crystal, system, method, remark, quadrupole coupling eQVzz/h of ⁴⁷Ti [MHz], field-gradient asymmetry η
anatase titania, "point defect Mn_Ti, charge 0, spin 3/2, about D2d symmetry, nucleus: Ti with 6 O at 1.91 to 1.99 Å, 3.02 Å from the atom with the most spin, mean of 4 alike", HSE06, not checked against measurements, 7.24, 0.70